Calculated properties

With r²SCAN+rVV10, we obtain for CsLuS2 (space group P63/mmc) a rms displacement along one axis at 298 K (Cs) of 0.116 Å, a rms displacement along one axis at 298 K (Lu) of 0.084 Å and a rms displacement along one axis at 298 K (S) of 0.089 Å.
Calculations on Ag3NbSe2S2 (space group Cmm2) with r²SCAN+rVV10 yield a rms displacement along one axis at 298 K (Ag) of 0.183 Å, a rms displacement along one axis at 298 K (Nb) of 0.108 Å, a rms displacement along one axis at 298 K (Se) of 0.147 Å and a rms displacement along one axis at 298 K (S) of 0.143 Å.
Calculations on HgBeS2 (space group I-42d) with r2SCAN yield a rms displacement along one axis at 298 K (Hg) of 0.134 Å, a rms displacement along one axis at 298 K (Be) of 0.098 Å and a rms displacement along one axis at 298 K (S) of 0.091 Å.
Calculations on CsCd(NO2)3 (space group R3) with r2SCAN yield a rms displacement along one axis at 298 K (Cs) of 0.138 Å, a rms displacement along one axis at 298 K (Cd) of 0.120 Å, a rms displacement along one axis at 298 K (N) of 0.133 Å and a rms displacement along one axis at 298 K (O) of 0.164 Å.
Calculations on TiSn9O20 (space group C2/m) with r2SCAN yield a rms displacement along one axis at 298 K (Ti) of 0.064 Å, a rms displacement along one axis at 298 K (Sn) of 0.054 Å and a rms displacement along one axis at 298 K (O) of 0.073 Å.
Calculations on TiMo2AlC2 (space group P63/mmc) with r2SCAN yield a rms displacement along one axis at 298 K (Ti) of 0.051 Å, a rms displacement along one axis at 298 K (Mo) of 0.052 Å, a rms displacement along one axis at 298 K (Al) of 0.077 Å and a rms displacement along one axis at 298 K (C) of 0.058 Å.
Calculations on β-CrPO4 with r²SCAN+U yield a rms displacement along one axis at 298 K (Cr) of 0.057 Å, a rms displacement along one axis at 298 K (P) of 0.055 Å and a rms displacement along one axis at 298 K (O) of 0.071 Å.
With r²SCAN+U, we obtain for La2ZnCoO6 (space group R-3) a rms displacement along one axis at 298 K (La) of 0.074 Å, a rms displacement along one axis at 298 K (Zn) of 0.068 Å, a rms displacement along one axis at 298 K (Co) of 0.055 Å and a rms displacement along one axis at 298 K (O) of 0.093 Å.
With r2SCAN, we obtain for SrCF (space group C2/m) a rms displacement along one axis at 298 K (Sr) of 0.095 Å, a rms displacement along one axis at 298 K (C) of 0.118 Å and a rms displacement along one axis at 298 K (F) of 0.112 Å.
With r2SCAN, we obtain for Sr2Np2O7 (space group P21/m) a rms displacement along one axis at 298 K (Sr) of 0.084 Å, a rms displacement along one axis at 298 K (Np) of 0.063 Å and a rms displacement along one axis at 298 K (O) of 0.096 Å.
Calculations on BaAgBi (space group P63/mmc) with r²SCAN+rVV10 yield a rms displacement along one axis at 298 K (Ba) of 0.111 Å, a rms displacement along one axis at 298 K (Ag) of 0.130 Å and a rms displacement along one axis at 298 K (Bi) of 0.111 Å.
Calculations on wurtz-stannite Ag2MnSnS4 with r2SCAN yield a rms displacement along one axis at 298 K (Ag) of 0.184 Å, a rms displacement along one axis at 298 K (Mn) of 0.134 Å, a rms displacement along one axis at 298 K (Sn) of 0.115 Å and a rms displacement along one axis at 298 K (S) of 0.131 Å.
Calculations on ordered Zr0.25Ti0.75N (space group Pm-3m) with r2SCAN yield a rms displacement along one axis at 298 K (Zr) of 0.047 Å, a rms displacement along one axis at 298 K (Ti) of 0.066 Å and a rms displacement along one axis at 298 K (N) of 0.060 Å.
Calculations on MnFeS2 (space group P-4m2) with r²SCAN+rVV10 yield a rms displacement along one axis at 298 K (Mn) of 0.119 Å, a rms displacement along one axis at 298 K (Fe) of 0.119 Å and a rms displacement along one axis at 298 K (S) of 0.115 Å.
Calculations on ScNbIr2Bi2 (space group Pmn21) with r2SCAN yield a rms displacement along one axis at 298 K (Sc) of 0.074 Å, a rms displacement along one axis at 298 K (Nb) of 0.063 Å, a rms displacement along one axis at 298 K (Ir) of 0.066 Å and a rms displacement along one axis at 298 K (Bi) of 0.067 Å.
Calculations on B4C (space group Cm) with r2SCAN yield a rms displacement along one axis at 298 K (B) of 0.056 Å and a rms displacement along one axis at 298 K (C) of 0.053 Å.